* tetragonal SrTiO3(001) with a SrO top layer, initially bare, after 0.8 HCl per nm² are adsorbed, reaction HCl(g) → HCl(surface, split or whole), in-plane supercell area: 1.21 nm2: HSE06//r²SCAN+rVV10 (remark: not checked against measurements) mean energy change of the reaction on going from zero to this coverage -2.58 eV